DFT results

YScAl<sub>2</sub>O<sub>6</sub> (No. 155) | revPBE (remark: doubtful: it includes the strain energy of another functional's geometry) | excess enthalpy over a mechanical mixture of R-3c YAlO<sub>3</sub> and R-3c ScAlO<sub>3</sub>: 13.21 meV per atom